When the (110) face of Lu-Re-Ni-Al compound LuReNiAl [F-43m] (4.4 Å slab) is calculated with DFT (PBE), the electronic DOS in a window of about ±0.2 eV centered on the Fermi energy is 0.933 states/eV per atom.

When the (110) face of CsCl-type nickel monoaluminide (6.1 Å slab) is calculated with DFT (PBE), the electronic DOS in a window of about ±0.2 eV centered on the Fermi energy is 0.557 states/eV per atom.

We ran DFT (PBE) on a slab model of the (101) surface of titanium diantimonide (ca. 11 Å thick) and found that its electronic DOS in a window of about ±0.2 eV centered on the Fermi energy is 0.609 states/eV per atom.

We ran DFT (PBE) on the (110) face of CsCl-type rhodium aluminide (4.2 Å slab) and found that its electronic DOS in a window of about ±0.2 eV centered on the Fermi energy is 0.583 states/eV per atom.

We ran DFT (PBEsol) on the (111) surface of L12 Cu3Au [Pm-3m] (6.4 Å film) (remark: doubtful: the k-mesh, or the interpolation on it, may be too coarse) and found that its electronic DOS in a window of about ±0.2 eV centered on the Fermi energy is 0.512 states/eV per atom.

We ran DFT (PBEsol) on a two-dimensional crystal of Hf2ZrSe3Te3 [Cm] (2 layers thick) and found that its electronic DOS in a window of about ±0.2 eV centered on the Fermi energy is 0.204 states/eV per atom.

We ran vdW-DF-C09 on ScVSi4 (scandium vanadium silicide) [F222] and found that its electronic DOS in a window of about ±0.2 eV centered on the Fermi energy is 0.431 states/eV per atom.

When the (11-20) face of 1H-CaAlSi (12.6 Å slab) is calculated with r2SCAN meta-GGA, the electronic DOS in a window of about ±0.2 eV centered on the Fermi energy is 0.345 states/eV per atom.

We ran DFT (PBEsol) on the Li-Ag-Sn compound Li2AgSn2 [I41/amd] and found that its electronic DOS in a window of about ±0.2 eV centered on the Fermi energy is 0.245 states/eV per atom.

We ran DFT (PBE) on a slab model of the (100) surface of indium monobismuthide (ca. 12 Å thick) (remark: doubtful) and found that its electronic DOS in a window of about ±0.2 eV centered on the Fermi energy is 0.535 states/eV per atom.

We ran DFT-LDA on the (110) face of FeNiS4 (iron nickel sulfide) [P2/m] (8.1 Å slab) (remark: doubtful) and found that its electronic DOS in a window of about ±0.2 eV centered on the Fermi energy is 0.557 states/eV per atom.

When the (010) surface of TiW [Cmmm] (13.7 Å film) is calculated with DFT (PBEsol), the electronic DOS in a window of about ±0.2 eV centered on the Fermi energy is 1.490 states/eV per atom.

We ran DFT (PBE) on vanadium(II) selenide [P63/mmc] and found that its electronic DOS in a window of about ±0.2 eV centered on the Fermi energy is 0.843 states/eV per atom, its mean Fermi speed is 2.358 10⁵ m/s, its spin polarization near EF is 46.56 % and its maximum site-projected spin moment is 1.788 Bohr magnetons.

When the (001) face of W-Mo compound WMo2 [Fmmm] (20.0 Å slab) is calculated with WC, the electronic DOS in a window of about ±0.2 eV centered on the Fermi energy is 0.717 states/eV per atom.

When the Ta-Mo compound TaMo [Cmmm] is calculated with DFT (PBE), the electronic DOS in a window of about ±0.2 eV centered on the Fermi energy is 0.676 states/eV per atom and the mean Fermi speed is 6.907 10⁵ m/s.

When the (100) face of PdNiGeSi [Pmn21] (3.5 Å slab) is calculated with DFT (PBE), the electronic DOS in a window of about ±0.2 eV centered on the Fermi energy is 0.505 states/eV per atom.